r2SCAN run on gallium arsenide, P_i, charge -1 finished: distance from P to As (the nearest As) = 2.25 Å, stretching force constant between P and As (the nearest As) = 11.3 eV/Å², distance from P to Ga (the nearest Ga) = 2.27 Å, stretching force constant between P and Ga (the nearest Ga) = 9.4 eV/Å², distance from P to Ga (the 2nd nearest Ga) = 2.30 Å, stretching force constant between P and Ga (the 2nd nearest Ga) = 8.6 eV/Å²